Simulation summary

Within r²SCAN on r²SCAN+rVV10 geometries, a Ta atom (in Cl4Ta; bonded to 4 Cl, and to O of the surface) of the adsorbed product of the step O-H* + TaCl5 → O-TaCl4* + HCl on hydroxylated hexagonal La2O3(0001), with 10.0 OH per nm² (coverage 0.83 per nm²) (remark: one of several forms of this termination; the surface is metastable, as it has a lower form; the product may have lower forms) is found to have a Bader charge of Ta (ground state) of 2.55 e.
the gas-phase dissociative electron attachment e⁻ + Y(iPr)Cl2 → Y(iPr)Cl + Cl⁻ was studied in CCSD(T)//ωB97X-D3(BJ) (remark: not checked against measurements), where its thermochemical threshold energy at 0 K equals 1.86 eV.